Calculated properties

r2SCAN+rVV10 gives the reaction Ru(tmm)(CO)3 → Ru(tmm)(CO)2* + CO* (Ru(tmm)(CO)3 = tricarbonyl(trimethylenemethane)ruthenium) at a full inhibitor layer of benzoic acid (bound by PhCOOH → C7H5O2* + ½ H2; 1.9 per nm²), less one molecule per cell, on bare Ru(0001) surface (1.57 nm² cell) (remark: not checked against measurements; from a constrained structure, not a true saddle) a transition-state energy relative to the separated reactants of -3.80 eV, an activation barrier relative to the adsorbed state of 0.20 eV and an E_TS(inhibited) − E_TS(uninhibited), each at its best site of 0.13 eV.

HSE06-D3(BJ)//r2SCAN+rVV10 gives the reaction O-H* + AlH3(NMe3) → O-AlH2(NMe3)* + H2 (AlH3(NMe3) = trihydrido(trimethylamine)aluminium) at a full inhibitor layer of (dimethylamino)trimethylsilane (bound by SiMe3(NMe2) + H* → SiC3H9* + C2H7N; 2.8 per nm²) on amorphous SiO2 with 4.1 OH per nm² (1.45 nm² cell) (remark: not checked against measurements; one patch of a glass that a learned potential made; the slab has a lower form) a transition-state energy relative to the separated reactants of 0.78 eV, an activation barrier relative to the adsorbed state of 1.26 eV, an E_TS(inhibited) − E_TS(uninhibited), each at its best site of 1.55 eV, an energy change of reaction from isolated reactants to adsorbed products of -0.72 eV and a reaction energy from the separated reactants to the separated products of -0.62 eV.

optB88-vdW//r2SCAN+rVV10 gives the reaction Ru(tmm)(CO)3 → Ru(tmm)(CO)2* + CO* (Ru(tmm)(CO)3 = tricarbonyl(trimethylenemethane)ruthenium) at a full inhibitor layer of iodoethane (bound by EtI → C2H5* + I*; 1.7 per nm²), less one molecule per cell, on clean TiN (100) facet (1.78 nm² cell) (remark: not checked against measurements; an unconfirmed saddle; its electronic state is in doubt) a transition-state energy relative to the separated reactants of -0.46 eV, an activation barrier relative to the adsorbed state of 0.68 eV and an E_TS(inhibited) − E_TS(uninhibited), each at its best site of 0.11 eV.

optB88-vdW//r2SCAN+rVV10 gives the reaction CoCp(CO)2 → Co(C5H5)(CO)* + CO* (CoCp(CO)2 = dicarbonyl(cyclopentadienyl)cobalt) at a full inhibitor layer of aniline (bound by aniline → C6H6N* + ½ H2; 5.4 per nm²), less one molecule per cell, on bare Cu(111) surface (1.48 nm² cell) (remark: not checked against measurements; the top may be a constrained point on the way into the layer) a transition-state energy relative to the separated reactants of 2.19 eV and an E_TS(inhibited) − E_TS(uninhibited), each at its best site of 2.82 eV.

optB88-vdW//r2SCAN+rVV10 gives the reaction O-H* + Y(MeCp)3 → O-Y(MeCp)2* + MeCpH (Y(MeCp)3 = tris(methylcyclopentadienyl)yttrium) at a full inhibitor layer of aniline (bound by aniline + OH* → C6H6N* + H2O; 4.2 per nm²) on amorphous HfO2 with 6.7 OH per 100 Å² of surface (1.19 nm² cell) (remark: not checked against measurements; a surface atom is drawn up, over an unknown barrier; from a constrained structure, not a true saddle; one patch of a glass that a learned potential made) a transition-state energy relative to the separated reactants of 2.11 eV, an activation barrier relative to the adsorbed state of 3.22 eV and an E_TS(inhibited) − E_TS(uninhibited), each at its best site of 3.25 eV.

r2SCAN+rVV10 gives the reaction Mo(cht)(CO)3 → C10H7MoO3* + H* (by C-H scission; Mo(cht)(CO)3 = tricarbonyl(cycloheptatriene)molybdenum) at a full inhibitor layer of butanal (bound by butanal → C4H7O* + ½ H2; 4.0 per nm²), less one molecule per cell, on bare W(110) surface (1.48 nm² cell) (remark: not checked against measurements; the inhibitors move aside, over an unknown barrier) a transition-state energy relative to the separated reactants of -0.07 eV, an activation barrier relative to the adsorbed state of 3.13 eV and an E_TS(inhibited) − E_TS(uninhibited), each at its best site of 6.05 eV.